crystal & system & functional & remark & binding energy (positive if bound) relative to interstitial F 3.4 Å into the monoclinic HfO2 (Fermi level at the CBM of monoclinic HfO2) [eV] \\
\hline
(V_O + F) near the interface of amorphous SiO$_{2}$ with overlying monoclinic HfO$_{2}$(001) & d = 0.7 Å from interface 1 into m-HfO$_{2}$ & HSE06 & one site in one model; its rebonding leaves an atom further out short of a bond; not checked against measurements & 2.32 \\